First-principles data

| crystal | symmetry | system | method | remark | result |
|---|---|---|---|---|---|
| CH3OH(ad) → CH2OH(ad) + H(ad) on EtCp/Ir(211) (EtCp precoverage 1.6 × 10¹⁴ cm⁻²) | - | 1.82 nm² cell | rev-vdW-DF2 | this method missed its lab check on clean surfaces' barriers; the barrier may be too high, as the path starts above the reactants' lowest state; the clean surface's cell may differ in width | energy of the transition state less that on the clean surface, both relative to the gas 0.18 eV |
| the reaction HCHO* → CH2* + O* on Rh(111) precovered with 3.0 PF3 per nm² | - | 1.01 nm² cell | RPBE//rev-vdW-DF2 | any barrier to entering the layer is left out | energy of the transition state relative to the gas-phase reactant 0.85 eV |
| amorphous ternary oxide containing indium and zinc in a mole ratio of 1 to 3 | - | O atom (bonded to 2 In and 2 Zn; 3.34 Å from the defect) at interstitial H (charge +1; as a hydroxyl; nearest metals Zn at 2.4 Å, In at 2.5 Å, Zn at 2.5 Å, In at 2.6 Å and Zn at 3.0 Å) | DFT (r2SCAN) | not checked against measurements; a learned potential made the glass; without the cell's charged background, about 0.2 eV higher per unit of positive charge; with the core hole its sign may differ | initial-state O 1s binding-energy shift (relative to its element's mean in the defect-free film) 0.29 eV; initial-state O 1s binding-energy shift (relative to the same atom without the defect) 0.13 eV |
| aluminum nitride | - | rhenium replacing aluminum (ReAl), net spin 5 μB at charge -1 and 4 μB at charge -2, in a metastable form at charge -2 | hybrid DFT (HSE06) | - | transition level above valence band (-1/-2) 5.14 eV; transition level below conduction band (-1/-2) 0.46 eV |
| amorphous ternary oxide containing gallium and zinc in a mole ratio of 2 to 1 | - | Ga atom (bonded to 4 O; 3.59 Å from the defect) at interstitial H (charge -1; as a hydroxyl; nearest metals Ga at 2.4 Å, Zn at 2.7 Å, Ga at 2.7 Å, Ga at 3.0 Å and Zn at 3.1 Å) | DFT (r2SCAN) | not checked against measurements; a learned potential made the glass; metals trap two of the electrons; without the cell's charged background, about 0.2 eV higher per unit of positive charge; with the core hole its sign may differ | initial-state Ga 1s binding-energy shift (relative to its element's mean in the defect-free film) -0.01 eV; initial-state Ga 1s binding-energy shift (relative to the same atom without the defect) 0.05 eV |
| o-hafnium oxide | Pca21, orthorhombic | carbon replacing oxygen complexed with a vacancy on the oxygen sublattice (CO–VO), charge +1, spin 1/2, on the O site with 4 Hf at a mean 2.18 Å and the O site with 4 Hf at a mean 2.18 Å, about C1 symmetry, nucleus: Hf with 6 O at 2.06 to 2.25 Å and 1 C at 2.32 Å, 2.32 Å from the atom with the most spin | DD-PBE0 on HSE06 geometries | this charge is never the stable one; the electron may be partly the host's own | net spin on the atom (in its Voronoi cell) 0.043 electrons |
| glassy GeO2 | - | reaction Ge-O + HBr → Ge-Br + H-O of one molecule with one Ge-O bond, at one 1.74 Å bond picked for a low product, with the attacked Ge bonded to 4 O, and the leaving O to 2 Ge at an angle of 136° to the bond | r2SCAN+rVV10 | a learned potential made the glass | zero-point correction to the energy of the molecule beside the bond before it reacts (relative to the free gas and the empty glass) 0.04 eV |
| gaseous NbHEt4 | - | name: tetraethylhydridoniobium | ωB97M-V without VV10//ωB97X-D3(BJ) | - | dipole moment 1.65 D |
| monoclinic ZrO2 | P21/c | F on O's site next to Ti on Zr's site, charge 0, spin 1/2, on the O site with 3 Zr at a mean 2.09 Å, about C1 symmetry, nucleus: O with 1 Ti at 2.03 Å and 2 Zr at 2.05 to 2.11 Å, 2.03 Å from the atom with the most spin | DD-PBE0 on HSE06 geometries | - | isotropic ¹⁷O hyperfine coupling a 3.88 MHz; axial ¹⁷O hyperfine coupling b (A∥ = a + 2b) -2.07 MHz; quadrupole coupling eQVzz/h of ¹⁷O -1.22 MHz; net spin on the atom (in its Voronoi cell) 0.015 electrons |
| Ge dangling bond with three Ge back-bonds in the near-interface region of Ge(001) covered by Al2O3 | - | 0.6 Å into the Ge from interface 2, the lower (001) face of Ge against Al2O3, total charge -1, reaction: Ge-H + H in a bond of the channel → bare Ge + H2 | HISS + transition-state theory with a kT/h prefactor | one path at one site in one model; the bonds that change differ from those named; the products have a lower arrangement; not checked against measurements | log10 of the zero-point-corrected reverse rate per second (at 125 °C) -2.0; log10 of the zero-point-corrected reverse rate per second (at 400 °C) 4.3 |
| fluorinated bixbyite In2O3(111) with 3.4 F/nm² | - | reaction In* + 3 F* + 2 NH3(g) → In vacancy + InF(NH2)2(g) + 2 HF(g) at a top In atom (originally bonded to 3 O and 3 F), 1.78 nm² cell | HSE06-D3(BJ)//r2SCAN+rVV10 | r2SCAN+rVV10 missed its lab check on which materials etch | overall reaction energy per atom removed 6.88 eV |
| Al(C2H5)3 on Al-terminated Al3Ta(110) with 17.2 preadsorbed Al atoms per nm² | - | 1.4 nm² cell | r2SCAN+rVV10//rev-vdW-DF2 | the same calculation in rev-vdW-DF2 missed its lab check on clean surfaces; an adsorbed state may be short-lived; it may split as it lands | change in adsorption energy from the clean surface (positive if weaker) 0.67 eV |
| unsupported (100) nanosheet comprising 6 cationic layers of orthorhombic Pca21-HfO2 | - | polar axis c, 1×2 cell, bare, doped with 1 Al for Hf and 1 F for O per 51 Å² cell, dopants in the outermost cation layer | r2SCAN+rVV10 | not checked against measurements | mean change on doping in the bond vectors of cation layer 1 (counted from the face near the dopants) 0.35 Å; mean change on doping in the bond vectors of cation layer 2 (counted from the face near the dopants) 0.17 Å; mean change on doping in the bond vectors of cation layer 3 (counted from the face near the dopants) 0.06 Å; mean change on doping in the bond vectors of cation layer 4 (counted from the face near the dopants) 0.03 Å; mean change on doping in the bond vectors of cation layer 5 (counted from the face near the dopants) 0.02 Å; mean change on doping in the bond vectors of cation layer 6 (counted from the face near the dopants) 0.01 Å |
| reaction Ni(acac)2(g) → Ni(s) + 5/2 C2H4(g) + 4 CO(g) + CH4(g) | - | acac: acetylacetonate | ωB97M-V with measured sublimation enthalpies | this method missed its lab check | reaction enthalpy at 298 K 3.62 eV |
| homogeneous gas-phase protolytic reaction between Al(NH2)2F and NH3 producing Al(NH2)3 and HF | - | - | PW6B95-D3(BJ)//ωB97X-D3(BJ) | - | reaction enthalpy at 298 K 104.9 kJ/mol |
| monoclinic gallium oxide | - | arsenic replacing oxygen (AsO), threefold (two tetrahedral Ga neighbors) O site, charge +1 | r2SCAN + T-matrix | not checked against measurements; the defect's scattering is probably a little low; a charged defect's resonance can depend on the cell's size | lowest resonant phonon-scattering frequency (sharp or broad, from the scattering phase shifts) 2.0 THz |